Simulation summary

compound; symmetry; case; method; E_vac − E_VBM [eV]
(010) Gd3Ta12SbO36 surface; Cm; -; r2SCAN; 6.8
Cs2Zn3S4; Ibam; (001) surface; r²SCAN+rVV10; 2.6
(310) Ag2HgSI2 surface; Cmc2_1; -; r²SCAN+rVV10; 6.2
(102) Zn4TeSe3 surface; I-42m; -; r²SCAN+rVV10; 5.8